Computed values

When FeGe3 in No. 2 is calculated with r2SCAN, the E_f is 0.3 eV atom⁻¹. We ran r2SCAN+rVV10 on NbMoTe3I in No. 12 and found that its total magnetic moment per atom is 0.0 Bohr magnetons per atom. When KSi3As2P in No. 55 is calculated with r2SCAN, the compression modulus is 31 GPa. We ran r2SCAN on Sc4As3Te in Cmmm and found that its total magnetic moment per atom is 0.0 Bohr magnetons per atom. When the (110) surface of Mo3Zn2N in P4132 is calculated with r2SCAN, the WF is 4.4 eV. When Zn6Ga10Ge9N26 in No. 143 is calculated with r2SCAN, the E_f is -0.4 eV atom⁻¹. We ran r2SCAN on Ga3Mo6N4 in No. 187 and found that its volume is 12 Å³/atom. When Sr2Ca3V3O13 in P-1 is calculated with r2SCAN+rVV10, the self-trapped hole level depth is 2.34 eV and the STH binding energy is 1.25 eV. We ran r2SCAN+rVV10 on a neutral B vacancy in LiBN in Immm (B-rich) and found that its E_form is 4.5 eV. When Sr2Cd2As3 in No. 12 is calculated with r2SCAN+rVV10, the volume is 26 Å³/atom. We ran r2SCAN on K2NiS2 in No. 71 and found that its mass per unit volume is 2.95 g/cc, its formation energy with respect to competing phases is -2 meV per atom and its cohesive energy of the solid is 3.48 eV atom⁻¹. We ran the study of a defect (r2SCAN+rVV10, along one configuration coordinate) on As_{Se} in Ge2SiSe4Br4 in No. 17 and found that its room-temperature spectral width of the acceptor emission is 0.38 eV and its Huang–Rhys parameter S of the defect center is 21.8.